Simulation summary

1. M-phase (P21/c) Hf0.5Zr0.5O2 (111) film with 5 layers of metal ions and vacuum on both sides, Hf and Zr ordered on alternate planes, bare 1×2 slab: one-shot HSE06 on r2SCAN+rVV10 orbitals and geometries (remark: this method missed its lab check; the k-mesh can miss a band edge) ionisation potential from the bulk valence band maximum averaged over the two faces 8.00 eV
2. unsupported (001) nanosheet comprising 6 cationic layers of antipolar Pbca-ZrO2, indices referred to a 10.1 × 5.3 × 5.1 Å cell, in-plane lattice parameters optimized, as-cut areas used, clean surfaces: one-shot HSE06 on r2SCAN+rVV10 orbitals and geometries (remark: not checked against measurements; the k-mesh can miss a band edge) IP (average of both sides) 7.73 eV, χ (mean of both faces) 2.66 eV, theoretical bandgap energy (counting any surface states) 5.1 eV
3. a free-standing (011) film of 8 cation layers cut from monoclinic (P21/c) HfO2, with 1 HCl taken up on each face per 37 Å² cell: one-shot HSE06 on r2SCAN+rVV10 orbitals and geometries (remark: not checked against measurements; sensitive to the arrangement of H; the k-mesh can miss a band edge) IP (average of both sides) 8.73 eV, χ (mean of both faces) 2.84 eV, theoretical bandgap energy (counting any surface states) 5.9 eV